Au3Ag3Ga (space group P63/m), Pb substituting for Ga, 1 in 4 by r2SCAN+SOC (remark: doubtful: it includes the strain energy of another functional's geometry) => substitution energy 0.69 eV
ordered In3Se1.5S2.5 (space group R3m), Cd incorporated on the In sublattice (next to 4 S), site fraction 1/12 by GGA-PBEsol => substitution energy -0.65 eV
TaHf3N4 (space group Pmm2), Zr incorporated on the Hf sublattice (site 2 of 3), site fraction 1/12 by r²SCAN => substitution energy -0.13 eV
CaRbH2F (space group P4/mmm), Mg incorporated on the Ca sublattice, site fraction 1/6 by HSE (remark: doubtful: it includes the strain energy of another functional's geometry) => substitution energy 1.07 eV
SrAu4Sn (space group F-43m), K substituting for Sr, 1 in 4 by r2SCAN+D3(BJ) (remark: doubtful: it includes the strain energy of another functional's geometry) => substitution energy 1.85 eV
Hf2CuAs4 (space group P-4m2), Zn substituting for Cu, 1 in 4 by HSE (remark: doubtful) => substitution energy 0.25 eV
InNiZrSe3 (space group Cmcm), Mn incorporated on the Ni sublattice, site fraction 1/6 by PET-OMat-S (machine-learned potential) => substitution energy -0.27 eV
Zr3MgN (space group Pmmm), S incorporated on the N sublattice, site fraction 1/6 by GGA-PBEsol => substitution energy 1.50 eV